DFT results

Q: What does PBEsol ΔSCF on r2SCAN+rVV10 geometries give for a surface Rh atom (bonded to H and 9 Rh, and to Si of the adsorbate; 0.1 Å above the adsorbate-free surface's top heavy atom; one of 3 alike) beside the adsorbed product of the step SiH3* → SiH2* + H* (earlier: SiH4 dissociates at its bond to H) on bare Rh(111) slab (at a coverage of 1.01/nm²) (remark: its lab check passed, but had no case like this; two H had left the Si atom beforehand, which the equation doesn't show; the product may have lower forms)?
A: The core-level Rh 3d5/2 binding energy (from the Fermi level, calibrated to one measured line) is 306.95 eV and the core-level Rh 3d5/2 binding-energy shift (relative to the substrate's own line) is -0.27 eV.